DFT results

Nb₄Pd₃P₈ (space group P4̄m2) by DFT (PBE) -> density 6.734 g/cm3, mean nearest-neighbor separation 2.516 angstrom, cell parameter a 3.596 angstrom, lattice parameter c 17.90 angstrom, mean first-shell distance at the Pd site 2.498 angstrom
LaPt₄In (space group F4̄3m), biaxial ε_∥ = +1%, (001) plane by DFT (PBEsol) -> density 15.31 g/cm3, mean nearest-neighbor separation 2.834 angstrom, minimum first-shell coordination distance d_min of Pt 2.680 angstrom, longest center-to-vertex distance in the Pt coordination polyhedron 2.736 angstrom, strain perpendicular to the (001) plane -1.181 %